Crystal & Symmetry & measured & Theory & Result \\
\hline
Al1 B1 Ga1 N3 & #20 & - & WC & CBM effective mass 0.37 mₑ \\
Pb2ZrTiO6 & P4mm & PbZr0.5Ti0.5O3 (alloy): bulk modulus 76 GPa (ceramic, sample possibly porous) & GGA-PBE & compression modulus 70 GPa \\